{"compound": "Pt4S6SeTe", "space_group": "P3m1", "system": "neutral S vacancy (site 2 of 6), 36-atom cell", "method": "rev-vdW-DF2", "electronic density of states near the Fermi level (within about 0.4 eV) [states/eV per atom]": 0.276}
{"compound": "Fe3Co2(110)", "space_group": "P4/mmm, No. 123", "system": "4.0 Å slab", "method": "hybrid DFT (HSE06)", "electronic density of states near the Fermi level (within about 0.2 eV) [states/eV per atom]": 0.269, "highest spin moment of any atom [μB]": 3.355}